Calculated properties

GaAl2N2As [No. 1], neutral Cu at an interstitial site, pure-element reservoirs, 24-atom supercell by DFT (PBEsol) -> E_form 2.0 eV
Ti8Sn [I4/mmm], neutral Sn-on-Ti antisite (next to 1 Sn and 11 Ti), 27-atom cell, Ti-rich by r²SCAN+SOC (remark: doubtful: it includes the strain energy of another functional's geometry) -> E_form 0.3 eV
Sr8In2P [P-1], neutral In interstitial, 33-atom cell, from the pure elements by DFT (PBEsol) -> E_form -0.6 eV
TlAlI4 [No. 14], neutral I vacancy (site 4 of 4), pure-element reservoirs, 24-atom supercell by r2SCAN meta-GGA -> E_form 2.8 eV
Ba2Bi2O2Te3 [C2/m], neutral Te interstitial, 27-atom cell, from the pure elements by r2SCAN meta-GGA -> E_form 2.1 eV
Ba3SSe2 [No. 164], neutral S on the Se site, pure-element reservoirs, 24-atom supercell by WC (remark: doubtful: it includes the strain energy of another functional's geometry) -> E_form -0.1 eV
K2NaAg3C6N6 [No. 162], neutral Na on the Ag site, pure-element reservoirs, 36-atom supercell by DFT (PBEsol) -> E_form -1.2 eV
La2Rh4InSn3 [P-4m2], neutral Rh vacancy (site 3 of 3), 30-atom cell, from the pure elements by SG4 (remark: doubtful: it includes the strain energy of another functional's geometry) -> E_form 1.0 eV